bare Cu(111) surface, reaction [C8H20NSi]* + Ru(EtCp)2 → EtCp* + [C8H20NSi]Ru(EtCp)* (Ru(EtCp)2 = bis(ethylcyclopentadienyl)ruthenium) at a full inhibitor layer of butyl(dimethylamino)dimethylsilane (bound by SiMe2(nBu)(NMe2) → SiC8H20N* + ½ H2; 1.3 per nm²), less one molecule per cell,, 1.48 nm² slab cell, gas phase at 10 Pa; transition-state theory on r2SCAN+rVV10 (remark: not checked against measurements; from a constrained structure, not a true saddle; the final products' energy is unknown; with estimated vibrations); log10 of the site-normalised net rate (s⁻¹) at 150 °C, parallel reactions not considered: -44.4; log10 of the site-normalised net rate (s⁻¹) at 250 °C, parallel reactions not considered: -36.0; log10 of the site-normalised net rate (s⁻¹) at 350 °C, parallel reactions not considered: -30.3
a-HfO$_2$ (6.7 OH/nm²), reaction O-H* + ZrCl4 → O-ZrCl3* + HCl at a full inhibitor layer of (dimethylamino)trimethylsilane (bound by SiMe3(NMe2) + H* → SiC3H9* + C2H7N; 2.5 per nm²), 1.19 nm² slab cell, gas phase at 10 Pa; transition-state theory on rev-vdW-DF2//r2SCAN+rVV10 (remark: not checked against measurements; one patch of a glass that a learned potential made; with estimated vibrations); log10 of the site-normalised net rate (s⁻¹) at 150 °C, parallel reactions not considered: -2.1; log10 of the site-normalised net rate (s⁻¹) at 250 °C, parallel reactions not considered: -2.1; log10 of the site-normalised net rate (s⁻¹) at 350 °C, parallel reactions not considered: -2.0
bare Rh(111) surface, reaction [C4H9S]* + HfCl4 → Cl* + [C4H9S]HfCl3 at a full inhibitor layer of butanethiol (bound by BuSH → C4H9S* + ½ H2; 7.0 per nm²), 0.99 nm² slab cell, gas phase at 10 Pa; transition-state theory on optB88-vdW//r2SCAN+rVV10 (remark: not checked against measurements; an inhibitor lifts off the surface, over an unknown barrier; from a constrained structure, not a true saddle; its electronic state is in doubt; r2SCAN+rVV10's magnetism here may be an artefact; the final products' energy is unknown; with estimated vibrations); log10 of the site-normalised net rate (s⁻¹) at 150 °C, parallel reactions not considered: -39.0; log10 of the site-normalised net rate (s⁻¹) at 250 °C, parallel reactions not considered: -31.7; log10 of the site-normalised net rate (s⁻¹) at 350 °C, parallel reactions not considered: -26.7
bare W(110) surface, reaction C9H13O3Si* + H2 → SiPh(OMe)3 + H* at a full inhibitor layer of trimethoxy(phenyl)silane (bound by SiPh(OMe)3 → SiC9H13O3* + ½ H2; 1.3 per nm²), 1.48 nm² slab cell, gas phase at 10 Pa; transition-state theory on r2SCAN+rVV10 (remark: this method missed its lab check on layers' densities and losses; some of the layer's molecules broke further as it was packed; the loss may only thin the layer); log10 of the site-normalised net rate (s⁻¹) at 150 °C, parallel reactions not considered: -26.4; log10 of the site-normalised net rate (s⁻¹) at 250 °C, parallel reactions not considered: -17.0; log10 of the site-normalised net rate (s⁻¹) at 350 °C, parallel reactions not considered: -11.0; log10 of the site-normalised net rate (s⁻¹) at 450 °C, parallel reactions not considered: -7.6
bare Mo(110) surface, reaction C4H7O* → C3H7* + CO* at a full inhibitor layer of butanoic acid (bound by nPrCOOH → C4H7O* + O* + ½ H2; 3.9 per nm²), supercell area of 1.54 nm²; transition-state theory on optB88-vdW//r2SCAN+rVV10 (remark: r2SCAN+rVV10 missed its lab check on layers' densities and losses; faster ways of decomposing weren't searched; the product can fall back, so it assumes a further step that takes 1 s; the products may lie far above their lowest places; with estimated vibrations); log10 of the site-normalised net rate (s⁻¹) at 150 °C, parallel reactions not considered: -15.2; log10 of the site-normalised net rate (s⁻¹) at 250 °C, parallel reactions not considered: -12.4; log10 of the site-normalised net rate (s⁻¹) at 350 °C, parallel reactions not considered: -10.4; log10 of the site-normalised net rate (s⁻¹) at 450 °C, parallel reactions not considered: -9.0
hydroxylated monoclinic ZrO2(-111), with 4.5 bridging OH per nm², carrying the product of O-H* + Ru(cymene)(chd) → O-Ru(cymene)(chd·H)*, reaction Ru(cymene)(chd·H)* + H2 → Ru(chd·H)(H2)* + cymene (with the co-reactant's H-H bond parted), 1.33 nm² slab cell, gas phase at 10 Pa; transition-state theory on HSE06-D3(BJ)//r2SCAN+rVV10 (remark: not checked against measurements; a higher saddle may lie on the way; a lower path may exist; the adsorbed product is no minimum; the saddle covers only part of the step); log10 of the site-normalised net rate (s⁻¹) at 150 °C, parallel reactions not considered: -14.3; log10 of the site-normalised net rate (s⁻¹) at 250 °C, parallel reactions not considered: -9.9; log10 of the site-normalised net rate (s⁻¹) at 350 °C, parallel reactions not considered: -6.9; log10 of the site-normalised net rate (s⁻¹) at 450 °C, parallel reactions not considered: -4.8
bare TiN(100), reaction [C2H6N]* + Ru(cymene)(chd) → [C2H6N]Ru(cymene)* + chd (Ru(cymene)(chd) = (1,3-cyclohexadiene)(p-cymene)ruthenium) at a full inhibitor layer of bis(dimethylamino)dimethylsilane (bound by SiMe2(NMe2)2 → SiC4H12N* + C2H6N*; 1.1 per nm²), 1.78 nm² cell, gas at 10 Pa; transition-state theory on rev-vdW-DF2//r2SCAN+rVV10 (remark: not checked against measurements; a spectator ligand has slipped on or left its metal; from a constrained structure, not a true saddle; with estimated vibrations); log10 of the site-normalised net rate (s⁻¹) at 150 °C, parallel reactions not considered: -29.0; log10 of the site-normalised net rate (s⁻¹) at 250 °C, parallel reactions not considered: -24.0; log10 of the site-normalised net rate (s⁻¹) at 350 °C, parallel reactions not considered: -20.5
a-SiO$_2$ (4.1 OH/nm²), reaction Ru(tmm)(CO)3 → Ru(tmm)(CO)2* + CO (Ru(tmm)(CO)3 = tricarbonyl(trimethylenemethane)ruthenium) at a full inhibitor layer of octylphosphonic acid (bound by OctPO3H2 + OH* → PC8H18O3* + H2O; 4.1 per nm²), 1.45 nm² slab cell, gas phase at 10 Pa; transition-state theory on ωB97M-V//r2SCAN+rVV10 (remark: not checked against measurements; from a constrained structure, not a true saddle; one patch of a glass that a learned potential made; the final products' energy is unknown; the slab has a lower form; with estimated vibrations); log10 of the site-normalised net rate (s⁻¹) at 150 °C, parallel reactions not considered: -65.7; log10 of the site-normalised net rate (s⁻¹) at 250 °C, parallel reactions not considered: -53.5; log10 of the site-normalised net rate (s⁻¹) at 350 °C, parallel reactions not considered: -45.2